Simulation summary

Calculations on an ordered monolayer of the alkyne C20H38 (R-C≡CH → RCC* + ½ H2, R = octadecyl) on bare Cu(111) (3.64 molecules per nm², 1 per cell) with r2SCAN+rVV10 on rev-vdW-DF2 geometries (remark: this kind of calculation missed its lab check; such changes were mostly too negative) yield a work function change upon coating of -1.85 eV. With r2SCAN+rVV10 on rev-vdW-DF2 geometries, we obtain for an ordered monolayer of the alkyne C14H26 (R-C≡CH → RCC* + ½ H2, R = dodecyl) on pristine (0001) facet of Co (coverage 4.76 molecules nm⁻², 1 per surface cell) (remark: this kind of calculation missed its lab check; such changes were mostly too negative) a work function change upon coating of -1.48 eV. With BEEF-vdW on rev-vdW-DF2 geometries, we obtain for an ordered monolayer of the alcohol C8H18O (R-OH → RO* + H*, R = octyl, H* on a surface anion) on TiO$_2$(101) (anatase, clean surface) (coverage 3.45 molecules nm⁻², 2 per surface cell) (remark: this kind of calculation missed its lab check; such changes were mostly too negative; protons moved, so the layer isn't quite the equation's product) a ΔΦ (vacuum level shift, no band bending) of -1.43 eV. Calculations on an ordered monolayer of the thiol C6H5F9S (R-SH → RS* + H*, R = 1H,1H,2H,2H-perfluorohexyl, H* on a surface anion) on bare monoclinic HfO$_2$($\bar{1}$11) substrate (coverage 3.44 molecules nm⁻², 3 per surface cell) with r2SCAN+rVV10 on rev-vdW-DF2 geometries (remark: this kind of calculation missed its lab check; such changes were mostly too negative; protons moved, so the layer isn't quite the equation's product) yield a ΔΦ (vacuum level shift, no band bending) of 0.19 eV. With r2SCAN+rVV10 on rev-vdW-DF2 geometries, we obtain for an ordered monolayer of the phosphonic acid C2H7O3P (R-PO(OH)2 → RPO3H* + H*, R = ethyl, H* on a surface anion) on bare monoclinic WO3(001) (1.84 molecules per nm², 1 per cell) (remark: this kind of calculation missed its lab check; such changes were mostly too negative; protons moved, so the layer isn't quite the equation's product) a ΔΦ (vacuum level shift, no band bending) of -1.18 eV. Calculations on an ordered monolayer of the alcohol C12H26O (R-OH → RO* + H*, R = dodecyl, H* on a surface anion) on bare (0001)-oriented α-Al$_2$O$_3$ substrate (coverage 2.56 molecules nm⁻², 1 per surface cell) with BEEF-vdW on rev-vdW-DF2 geometries (remark: this kind of calculation missed its lab check; such changes were mostly too negative) yield a ΔΦ (vacuum level shift, no band bending) of 0.90 eV. With optB88-vdW on rev-vdW-DF2 geometries, we obtain for an ordered monolayer of the phosphonic acid C11H25O4P (R-PO(OH)2 → RPO3H* + ½ H2, R = 11-hydroxyundecyl) on pristine (110) facet of W (coverage 3.54 molecules nm⁻², 1 per surface cell) (remark: this kind of calculation missed its lab check; such changes were mostly too negative; noisy by about 0.05 eV) a work function change upon coating of -1.90 eV. With r2SCAN+rVV10 on rev-vdW-DF2 geometries, we obtain for an ordered monolayer of the sulfonic acid C8H18O3S (R-SO3H → RSO3* + H*, R = octyl, H* on a surface anion) on uncoated Cu$_2$O(111) substrate (coverage 3.23 molecules nm⁻², 1 per surface cell) (remark: this kind of calculation missed its lab check; such changes were mostly too negative; a non-stoichiometric surface may be more stable; includes a rearrangement of the surface) a ΔΦ (vacuum level shift, no band bending) of -0.80 eV. Calculations on an ordered monolayer of the sulfonic acid C4H10O3S (R-SO3H → RSO3* + ½ H2, R = butyl) on pristine (110) facet of Mo (coverage 4.77 molecules nm⁻², 1 per surface cell) with BEEF-vdW on rev-vdW-DF2 geometries (remark: this kind of calculation missed its lab check; such changes were mostly too negative) yield a work function change upon coating of -2.91 eV. With r2SCAN+rVV10 on rev-vdW-DF2 geometries, we obtain for an ordered monolayer of the aminosilane C8H21NSi (O-H* + R-SiMe2(NMe2) → O-SiMe2R* + HNMe2, R = butyl) on α-quartz SiO2(0001) with 9.7 geminal silanols per nm² (1.95 molecules per nm², 2 per cell) (remark: this kind of calculation missed its lab check; such changes were mostly too negative) a ΔΦ (vacuum level shift, no band bending) of -0.85 eV. With r2SCAN+rVV10 on rev-vdW-DF2 geometries, we obtain for an ordered monolayer of the phosphonic acid C8H19O3P (R-PO(OH)2 → RPO3H* + H*, R = octyl, H* on a surface anion) on bare monoclinic ZrO$_2$($\bar{1}$11) substrate (coverage 4.51 molecules nm⁻², 2 per surface cell) (remark: this kind of calculation missed its lab check; such changes were mostly too negative; a proton has passed between the heads, so the equation gives their average form) a ΔΦ (vacuum level shift, no band bending) of -1.12 eV. Calculations on an ordered monolayer of the thiol C12H23F3S (R-SH → RS* + ½ H2, R = 12,12,12-trifluorododecyl) on pristine (0001) facet of Ru (coverage 3.97 molecules nm⁻², 1 per surface cell) with BEEF-vdW on rev-vdW-DF2 geometries (remark: this kind of calculation missed its lab check; such changes were mostly too negative) yield a work function change upon coating of -0.70 eV. With r2SCAN+rVV10 on rev-vdW-DF2 geometries, we obtain for an ordered monolayer of the thiol C10H5F17S (R-SH → RS* + ½ H2, R = 1H,1H,2H,2H-perfluorodecyl) on bare TiN(100) (3.2 molecules per nm², 2 per cell) (remark: this kind of calculation missed its lab check; such changes were mostly too negative) a work function change upon coating of 1.73 eV. With optB88-vdW on rev-vdW-DF2 geometries, we obtain for an ordered monolayer of the alkene C13H26 (Si-H* + R-CH=CH2 → Si-CH2CH2R*, R = undecyl) on Si(111) with every atop Si site capped by one H atom (coverage 5.21 molecules nm⁻², 2 per surface cell) (remark: this kind of calculation missed its lab check; such changes were mostly too negative) a ΔΦ (vacuum level shift, no band bending) of -0.82 eV.